Computed values

AlBP2 in P3m1, no. 156, +0.5% [1-100] uniaxial strain
functional: GGA-PBEsol
strain energy: 0.214 meV atom⁻¹
uniaxial stress (+ tensile, − compressive): 0.909 GPa

LaMg4Ge3 in P4/mmm, no. 123
functional: SCAN
calculated band-gap energy: 0.00 eV

orthorhombic tungsten monoboride, +1% [001] uniaxial strain
functional: HSE
min. optical phonon freq. at Γ (imag. as negative): 164.3 cm⁻¹

Ba2Mg3Al in R-3m, no. 166
functional: HSEsol
compression modulus: 27 GPa